Computed values

SCAN gives BeCu2F4 (space group I-42m) a formation enthalpy of -2.03 eV per atom.
MACE-MPA-0 (machine-learned potential) gives CoPtNi$_{2}$Si$_{4}$ (space group Pm) a formation enthalpy of -0.55 eV per atom.
DFT-PBEsol predicts that Cd$_{4}$AgAl$_{3}$ (space group P4/mmm) has a formation enthalpy of 0.09 eV per atom.
DFT-r2SCAN gives Nb2CrAg (space group P4/mmm) a formation enthalpy of 0.28 eV per atom.
MACE-MPA-0 (machine-learned potential) predicts that YRh$_{2}$Al$_{2}$ (space group I4/mmm) has a formation enthalpy of -0.86 eV per atom.
PET-OMAD-S (machine-learned potential) predicts that ordered PtS$_{1.5}$Te$_{0.5}$ (space group P$\bar{1}$) (remark: doubtful: it includes the strain energy of another functional's geometry) has a formation enthalpy of -0.37 eV per atom.
In the lab, HgS (F-43m) shows a formation enthalpy of -53.6 kJ/mol (metacinnabar, 298.15 K). PET-OMat-S (machine-learned potential) gives β-HgS (space group F$\bar{4}$3m) a formation enthalpy of -0.12 eV per atom.
DFT-r2SCAN predicts that CaGeC$_{2}$O$_{6}$ (space group R$\bar{3}$) has a formation enthalpy of -1.82 eV per atom.
BLYP gives BaAgGa$_{3}$ (space group I4mm) (remark: doubtful: it includes the strain energy of another functional's geometry) a formation enthalpy of -0.31 eV per atom.
rev-vdW-DF2 predicts that TaWNb2Si4P4 (space group I4mm) (remark: doubtful: it includes the strain energy of another functional's geometry) has a formation enthalpy of -0.56 eV per atom.
DFT (LDA) predicts that KInSe2 (space group I-42d) (remark: doubtful: it relaxed to a cell whose proportions differ from the given one's by over 8%) has a formation enthalpy of -0.85 eV per atom.
PET-OMat-S (machine-learned potential) predicts that La$_{2}$Ta$_{2}$C$_{3}$ (space group C2/m) has a formation enthalpy of -0.35 eV per atom.
DFT-HSE06 predicts that YNiCu (space group Pmma) (remark: doubtful: it includes the strain energy of another functional's geometry) has a formation enthalpy of -0.30 eV per atom.
r2SCAN+D3(BJ) gives C$_{30}$H$_{36}$Br$_{2}$N$_{2}$S$_{4}$ (space group P$\bar{1}$) a formation enthalpy of -0.10 eV per atom.
DFT-PBEsol predicts that CoPdTi$_{2}$ (space group Pm) has a formation enthalpy of -0.42 eV per atom.
PET-OMat-S (machine-learned potential) predicts that Na$_{3}$TaSeTe$_{3}$ (space group R3m) has a formation enthalpy of -0.72 eV per atom.
DFT (LDA) gives C$_{7}$H$_{6}$N$_{2}$S$_{8}$ (space group C2) (remark: doubtful: it includes the strain energy of another functional's geometry) a formation enthalpy of 0.09 eV per atom.
optB88-vdW gives ordered TaTe$_{1.25}$S$_{0.75}$ (space group Cm) (remark: doubtful: it includes the strain energy of another functional's geometry) a formation enthalpy of -0.71 eV per atom.
TPSS gives YPd$_{2}$Bi (space group Pm$\bar{3}$m) (remark: doubtful: it includes the strain energy of another functional's geometry) a formation enthalpy of -0.65 eV per atom.
DFT-PBEsol gives triclinic Cu$_{2}$GeS$_{3}$TeZn (space group P1, No. 1) (P1 order with 42% unlike pairs) a formation enthalpy of -0.36 eV per atom.
DFT-PBEsol gives CoPt$_{2}$Ni$_{3}$Si$_{6}$ (space group P4mm) a formation enthalpy of -0.56 eV per atom.
TPSS predicts that Zr2PdSi2 (space group Immm) (remark: doubtful: it includes the strain energy of another functional's geometry) has a formation enthalpy of -0.98 eV per atom.
SevenNet-l3i5 (machine-learned potential) predicts that Zr$_{4}$GaSnC$_{2}$ (space group P$\bar{6}$m2) has a formation enthalpy of -0.78 eV per atom.
Measurements on HfN (Fm-3m) find a formation enthalpy of -368.84 kJ/mol, or -1.9114 eV/atom (298 K). MACE-MPA-0 (machine-learned potential) predicts that HfN (space group P63/mmc) (started as NiAs type) has a formation enthalpy of -1.44 eV per atom.